MACE-MPA-0 (machine-learned potential) gives InAl5PSb5 (space group P3m1) a formation energy of -0.17 eV atom⁻¹.
DFT-r2SCAN predicts that ZrSnS2Se2 (space group Cm) (+1.5% biaxial strain in the (010) plane) has a first-shell Sn bond distance (max.) of 2.723 Å and an out-of-plane strain ε_⊥ for the (010) orientation of -0.771 %.